Calculated properties

Sn3PtNb12 in Pmmm by DFT-r2SCAN => formation energy -0.27 eV per atom
Y2ScPdO in P4/mmm by DFT-r2SCAN => formation energy -1.57 eV per atom
RuTiHf in Imma by DFT-r2SCAN => formation energy -0.51 eV per atom
Sn4Ag4Ca3 in Immm by DFT-r2SCAN => formation energy -0.43 eV per atom
In2HgTe2Se2 in P1 by r²SCAN+rVV10 => formation energy -0.47 eV per atom
Ni2CoTa in I4/mmm by DFT-r2SCAN => formation energy -0.23 eV per atom
Mn2Cr in P-3m1 by DFT-r2SCAN => formation energy 0.03 eV per atom
La2Pd3AuGe4 in P-4m2 by DFT-r2SCAN => formation energy -0.83 eV per atom
Ag3CrCl2F6 in C2/m by r²SCAN+U => formation energy -1.68 eV per atom
InSc3S in Pm-3m by DFT-r2SCAN => formation energy -1.03 eV per atom
RbLuN4H8 in C2/c by DFT-r2SCAN => formation energy -0.62 eV per atom
Au2Mg3Y in Pmc21 by DFT-r2SCAN => formation energy -0.62 eV per atom
PtPb2F8 in C2/m by DFT-r2SCAN => formation energy -2.14 eV per atom
Ca3Cu2Zn2Si4 in Immm by DFT-r2SCAN => formation energy -0.45 eV per atom
Ti11BaO20 in P-1 by r²SCAN+U => formation energy -3.27 eV per atom
MgPt3S6O24 in R3 by DFT-r2SCAN => formation energy -1.22 eV per atom